Simulation summary

LAK on r²SCAN geometries run on germanium-doped InAs (F-43m) with a dopant concentration of 5.6×10²⁰ atoms/cm³ (3.12% of the indium replaced), periodic array of neutral dopants, at the undoped r2SCAN+rVV10 lattice, no spin-orbit coupling (remark: not checked against measurements; the sampled k-points may miss some valleys) finished: Fermi level above the conduction band edge (undoped host with as many electrons in jellium) = 1.182 eV
LAK on r²SCAN geometries run on Ta-doped SnO2 (P42/mnm, 4.17% of Sn sites substituted, 1.1×10²¹ cm⁻³), periodic array of neutral dopants, at the undoped r2SCAN lattice, no spin-orbit coupling (remark: not checked against measurements; the Fermi level is uncertain) finished: Fermi level above the conduction band edge = 1.201 eV
HSE06 on r²SCAN geometries run on Hf-doped InGaZnO4 (R3m, 25% of Zn sites substituted, 3.1×10²¹ cm⁻³), crystal with Ga and Zn in separate layers, periodic array of neutral dopants, at the undoped r2SCAN lattice, no spin-orbit coupling (remark: not checked against measurements; the Fermi level is uncertain) finished: Fermi level above the conduction band edge = 2.778 eV
TASK on r²SCAN geometries run on P-doped Si3Ge (P-4m2, 3.12% of Ge sites substituted, 3.8×10²⁰ cm⁻³), ordered alloy, periodic array of neutral dopants, at the undoped r2SCAN lattice, no spin-orbit coupling (remark: not checked against measurements) finished: Fermi level above the conduction band edge (undoped host with as many electrons in rigid bands) = 0.347 eV, density of states at the Fermi level (undoped host with as many electrons in rigid bands) = 2.8e+21 per eV per cm³
TASK on r²SCAN geometries run on InGaZnO4 (R3m) with Ge on 11.1% of the Zn sites (1.4×10²¹ cm⁻³), crystal with Ga and Zn in separate layers, periodic array of neutral dopants, at the undoped r2SCAN lattice, no spin-orbit coupling (remark: not checked against measurements) finished: Fermi level above the conduction band edge (undoped host with as many electrons in rigid bands) = 1.793 eV, density of states at the Fermi level (undoped host with as many electrons in rigid bands) = 3.1e+21 per eV per cm³
LAK on r²SCAN geometries run on InGaZnO4 (R3m) with Ti on 4% of the Ga sites (4.9×10²⁰ cm⁻³), crystal with Ga and Zn in separate layers, periodic array of neutral dopants, at the undoped r2SCAN lattice, no spin-orbit coupling (remark: not checked against measurements) finished: Fermi level above the conduction band edge (undoped host with as many electrons in jellium) = 0.763 eV
TASK on r²SCAN geometries run on Cl-doped β-Ga2O3 (C2/m, 2.78% of O sites substituted, 1.6×10²¹ cm⁻³), periodic array of neutral dopants, site beside 3 Ga (1 of them tetrahedral), at the undoped r2SCAN lattice, site symmetry m, no spin-orbit coupling (remark: not checked against measurements) finished: Fermi level above the conduction band edge (undoped host with as many electrons in jellium) = 1.288 eV
TASK on r²SCAN geometries run on In2O3 (Ia-3) with Cl on 4.17% of the O sites (1.9×10²¹ cm⁻³), periodic array of neutral dopants, at the undoped r2SCAN lattice, no spin-orbit coupling (remark: not checked against measurements) finished: Fermi level above the conduction band edge (undoped host with as many electrons in rigid bands) = 1.593 eV, density of states at the Fermi level (undoped host with as many electrons in rigid bands) = 2.4e+21 per eV per cm³
r²SCAN run on Sb-substituted Si3Ge (P-4m2, 2.08% of Si atoms replaced, dopant density 7.5×10²⁰ cm⁻³), ordered alloy, periodic array of neutral dopants, site beside 2 Si and 2 Ge, at the undoped r2SCAN lattice, site symmetry mm2, no spin-orbit coupling (remark: not checked against measurements; another form is close in energy, and other methods may prefer it) finished: Fermi level above the conduction band edge (undoped host with as many electrons in rigid bands) = 0.403 eV, density of states at the Fermi level (undoped host with as many electrons in rigid bands) = 4.2e+21 per eV per cm³
TASK on r²SCAN geometries run on As-doped 4H-SiC (P6₃mc, 0.781% of C sites substituted, 3.8×10²⁰ cm⁻³), periodic array of neutral dopants, site beside 4 Si (hexagonal), at the undoped r2SCAN lattice, site symmetry 3m, no spin-orbit coupling (remark: not checked against measurements; another form is close in energy, and other methods may prefer it) finished: Fermi level above the conduction band edge = 0.184 eV
TASK on r²SCAN geometries run on 3C-SiC (space group F-43m) with 1.56% of the C atoms replaced by As (7.6×10²⁰ cm⁻³), periodic array of neutral dopants, at the undoped r2SCAN lattice, no spin-orbit coupling (remark: not checked against measurements) finished: Fermi level above the conduction band edge (undoped host with as many electrons in rigid bands) = 0.450 eV, density of states at the Fermi level (undoped host with as many electrons in rigid bands) = 2.7e+21 per eV per cm³
TASK on r²SCAN geometries run on silicon-doped P6₃mc GaN with 1.39% substitution on the gallium sublattice (6.1×10²⁰ dopant atoms/cm³), periodic array of neutral dopants, at the undoped r2SCAN lattice, no spin-orbit coupling (remark: not checked against measurements) finished: Fermi level above the conduction band edge (undoped host with as many electrons in rigid bands) = 0.943 eV, density of states at the Fermi level (undoped host with as many electrons in rigid bands) = 1.3e+21 per eV per cm³
TASK on r²SCAN geometries run on Sn-doped β-Ga2O3 (C2/m, 8.33% of Ga sites substituted, 3.2×10²¹ cm⁻³), periodic array of neutral dopants, site beside 6 O, at the undoped r2SCAN lattice, site symmetry m, no spin-orbit coupling (remark: not checked against measurements) finished: Fermi level above the conduction band edge (undoped host with as many electrons in jellium) = 1.837 eV
HSE06 on r²SCAN geometries run on P-doped SnO2 (P42/mnm, 4.17% of Sn sites substituted, 1.1×10²¹ cm⁻³), periodic array of neutral dopants, at the undoped r2SCAN lattice, no spin-orbit coupling (remark: not checked against measurements) finished: Fermi level above the conduction band edge (undoped host with as many electrons in rigid bands) = 1.317 eV, density of states at the Fermi level (undoped host with as many electrons in rigid bands) = 1.7e+21 per eV per cm³
LAK on r²SCAN geometries run on Bi-substituted Si3Ge (P-4m2, 0.694% of Si atoms replaced, dopant density 2.5×10²⁰ cm⁻³), ordered alloy, periodic array of neutral dopants, site beside 2 Si and 2 Ge, at the undoped r2SCAN lattice, site symmetry mm2, no spin-orbit coupling (remark: not checked against measurements; another form is close in energy, and other methods may prefer it) finished: Fermi level above the conduction band edge (undoped host with as many electrons in rigid bands) = 0.226 eV, density of states at the Fermi level (undoped host with as many electrons in rigid bands) = 2.7e+21 per eV per cm³
TASK on r²SCAN geometries run on R3m phase of InGaZnO4 with germanium impurities occupying 6.25% of the gallium lattice sites (7.7×10²⁰ per cm³), crystal with Ga and Zn in separate layers, periodic array of neutral dopants, at the undoped r2SCAN lattice, no spin-orbit coupling (remark: not checked against measurements) finished: Fermi level above the conduction band edge = 0.922 eV